Simulation summary

formula, space group, system, functional, remark, result
tetragonal WRu2Ga intermetallic, "P4/mmm, No. 123", "Sn substituting for Ga, substituted fraction x = 1/8", DFT-r2SCAN, -, density of states N(E) averaged over approximately EF ± 0.4 eV 0.601 states/eV per atom
Sr3Fe2GaO9, P-3m1, "neutral Sr vacancy (site 1 of 2), 45-atom cell", MS0, -, density of states N(E) averaged over approximately EF ± 0.4 eV 0.161 states/eV per atom; DOS spin polarization near EF -11.99 %; net spin magnetization integrated over the cell 19 Bohr magnetons; maximum local spin moment 2.559 Bohr magnetons
tetragonal V5MoFe2 intermetallic, "I4/mmm, No. 139", "Cr substituting for Mo, substituted fraction x = 1/4", r2SCAN+rVV10, -, density of states N(E) averaged over approximately EF ± 0.4 eV 0.644 states/eV per atom
trigonal TaSi2 (tantalum disilicide), "P3212, No. 153", "Sb substituting for Si, substituted fraction x = 1/18", DFT-r2SCAN, -, density of states N(E) averaged over approximately EF ± 0.4 eV 0.284 states/eV per atom
IrSn, P-3m1, "Na substituting for Sn, 1 in 18", r2SCAN+SOC, -, density of states N(E) averaged over approximately EF ± 0.4 eV 0.457 states/eV per atom
cubic rhodium copper germanide Rh2CuGe, "Fm-3m, No. 225", "neutral missing Ge atom, periodic cell with 32 atoms", DFT-PBEsol, -, density of states N(E) averaged over approximately EF ± 0.4 eV 0.823 states/eV per atom
cubic ZrMoZn4 intermetallic, "F-43m, No. 216", -, DFT-HSE06, "doubtful: the average over energy may be far from the value at the Fermi level itself, and can even change the other way", density of states N(E) averaged over approximately EF ± 0.4 eV 0.403 states/eV per atom
LaVN2, P3121, -, DFT-PBEsol, -, density of states N(E) averaged over approximately EF ± 0.4 eV 0.611 states/eV per atom; polycrystalline shear modulus in the Voigt-Reuss-Hill approximation 59.75 GPa; modulus of elasticity (Hill average) 158.0 GPa; elastic modulus C11 213.8 GPa; elastic modulus C12 100.1 GPa; elastic modulus C13 113.7 GPa
monoclinic molybdenum tungsten telluride Mo3WTe8, "Pm, No. 6", -, r2SCAN+SOC, -, density of states N(E) averaged over approximately EF ± 0.4 eV 0.276 states/eV per atom
Y3WO7, C2221, "N substituting for O (site 2 of 5), 1 in 28", DFT-r2SCAN, -, density of states N(E) averaged over approximately EF ± 0.4 eV 0.238 states/eV per atom
orthorhombic lanthanum cerium indium germanide LaCeInGe2, "Cmmm, No. 65", -, DFT (LDA), -, density of states N(E) averaged over approximately EF ± 0.4 eV 2.307 states/eV per atom; DOS spin polarization near EF 31.33 %; maximum local spin moment 0.470 Bohr magnetons
trigonal Mg3RuZn8 intermetallic, "P3m1, No. 156", "Cu substituting for Mg (next to 1 Mg, 3 Ru and 12 Zn), substituted fraction x = 1/9", DFT-PBEsol, -, density of states N(E) averaged over approximately EF ± 0.4 eV 0.249 states/eV per atom
monoclinic barium lanthanum zirconium oxide Ba2LaZrO6, "C2/m, No. 12", "neutral Zr on the Ba site, periodic cell with 30 atoms", DFT-HSE06, -, density of states N(E) averaged over approximately EF ± 0.4 eV 0.506 states/eV per atom
monoclinic strontium gold antimonide Sr2Au2Sb, "C2/m, No. 12", "neutral Sb on the Au site, periodic cell with 30 atoms", DFT-HSE06, -, density of states N(E) averaged over approximately EF ± 0.4 eV 0.319 states/eV per atom
cubic HfB12 (hafnium dodecaboride), "Fm-3m, No. 225", -, r2SCAN-L, -, density of states N(E) averaged over approximately EF ± 0.4 eV 0.098 states/eV per atom
Au3Ag2In4, P3m1, "neutral In-on-Au antisite (next to 4 Ag and 4 In), 36-atom cell", DFT-r2SCAN, -, density of states N(E) averaged over approximately EF ± 0.4 eV 0.328 states/eV per atom
monoclinic P3 S4 Sc8, "C2/m, No. 12", "neutral missing Sc atom (next to 1 P and 4 S), periodic cell with 30 atoms", SCAN, -, density of states N(E) averaged over approximately EF ± 0.4 eV 0.380 states/eV per atom
Hf3Ta2NbN6, P3m1, "O substituting for N (site 4 of 6), 1 in 24", WC, -, density of states N(E) averaged over approximately EF ± 0.4 eV 0.288 states/eV per atom
tetragonal TiAg2Al9 intermetallic, "P4/mmm, No. 123", "neutral missing Al atom (site 1 of 4), periodic cell with 48 atoms", HISS, -, density of states N(E) averaged over approximately EF ± 0.4 eV 0.307 states/eV per atom
hexagonal BaCuSn intermetallic, "P63/mmc, No. 194", "neutral Sn interstitial, periodic cell with 24 atoms", DFT-HSE06, doubtful: a label or description may not fit the structure that was computed, density of states N(E) averaged over approximately EF ± 0.4 eV 0.381 states/eV per atom
triclinic Pt4Pd5In4 intermetallic, "P-1, No. 2", -, DFT-r2SCAN, -, density of states N(E) averaged over approximately EF ± 0.4 eV 0.401 states/eV per atom
orthorhombic MoCo2Ni intermetallic, "Fmmm, No. 69", -, DFT-r2SCAN, -, density of states N(E) averaged over approximately EF ± 0.4 eV 1.117 states/eV per atom; polycrystalline shear modulus in the Voigt-Reuss-Hill approximation 126.1 GPa; modulus of elasticity (Hill average) 328.4 GPa; Poisson's ratio (Voigt–Reuss–Hill average) 0.302; polycrystalline longitudinal elastic wave velocity vl 6.679 km/s; transverse wave speed cT in a polycrystalline solid 3.559 km/s
orthorhombic Nb14WRh intermetallic, "Cmmm, No. 65", "neutral interstitial He, periodic cell with 32 atoms", DFT-PBEsol, -, density of states N(E) averaged over approximately EF ± 0.4 eV 0.939 states/eV per atom
tetragonal MnFe7Pt3Ni3 intermetallic, "P4mm, No. 99", "Zn substituting for Fe (site 6 of 7), Zn doping level: 14.3%", WC, -, density of states N(E) averaged over approximately EF ± 0.4 eV 0.844 states/eV per atom; DOS spin polarization near EF -32.37 %; net spin magnetization integrated over the cell 22.39 Bohr magnetons; maximum local spin moment 2.931 Bohr magnetons
Ti3WGeSi7, P2, "neutral Ge-on-Si antisite (site 7 of 7), 36-atom cell", DFT-PBEsol, -, density of states N(E) averaged over approximately EF ± 0.4 eV 0.311 states/eV per atom
BaAg2Al2, P4/nmm, "neutral Ag vacancy (4-fold site), 30-atom cell", DFT-PBEsol, -, density of states N(E) averaged over approximately EF ± 0.4 eV 0.573 states/eV per atom
Ti2Ag, I4/mmm, -, DFT (LDA), -, density of states N(E) averaged over approximately EF ± 0.4 eV 0.841 states/eV per atom
orthorhombic As4 P1 Sc5, "Immm, No. 71", -, DFT-r2SCAN, -, density of states N(E) averaged over approximately EF ± 0.4 eV 0.117 states/eV per atom
cubic TiIrCoAl intermetallic, "F-43m, No. 216", "Ni substituting for Ir, substituted fraction x = 1/8", AM05, -, density of states N(E) averaged over approximately EF ± 0.4 eV 0.605 states/eV per atom; DOS spin polarization near EF 21.06 %; net spin magnetization integrated over the cell 6.332 Bohr magnetons; maximum local spin moment 0.944 Bohr magnetons
tetragonal CoPt4 intermetallic, "I4/mmm, No. 139", "Ni substituting for Co, substituted fraction x = 1/5", SOGGA, -, density of states N(E) averaged over approximately EF ± 0.4 eV 1.310 states/eV per atom; DOS spin polarization near EF -17.35 %; net spin magnetization integrated over the cell 13.44 Bohr magnetons; maximum local spin moment 1.998 Bohr magnetons
tetragonal nickel indium antimonide Ni9InSb2, "P4/mmm, No. 123", -, r2SCAN+SOC, -, density of states N(E) averaged over approximately EF ± 0.4 eV 0.649 states/eV per atom
monoclinic scandium hafnium cobalt silicide ScHf2Co4Si4, "C2/m, No. 12", "Ti substituting for Hf, substituted fraction x = 1/6", DFT-HSE06, -, density of states N(E) averaged over approximately EF ± 0.4 eV 0.384 states/eV per atom